Calculated properties

| Formula | Symmetry | Case | Theory | Calculated electronic band gap [eV] |
|---|---|---|---|---|
| PbMgS2 (lead magnesium sulfide) | R3m | at 4 GPa | LDA | 0.8 |
| scandium orthoaluminate | C2/m | on the lattice of GaAlO3 | PBE | 4.1 |
| WMoS3Se | Cm | +1.5% biaxial strain in the (100) plane, other dimensions held | HSE06@PBE | 1.2 |
| ordered Zr0.25Ti0.75O2 | P2 | - | HSEsol | 4.4 |
| Cu3NbSe2S2 | Cmm2 | +0.5% biaxial strain in the (001) plane | HSE06 | 2.4 |
| ordered Ge2.5Si0.5N4 | F-43m | +1.5% uniaxial strain along [111] | PBE+D3(BJ) | 1.9 |
| ordered Hg0.125Zn0.875Te | Pm | - | r2SCAN+D4 | 1.3 |
| Pt4CuAl10 | I4/mmm | +2.4% uniaxial strain along [110], other dimensions held | PBE | 0.0 |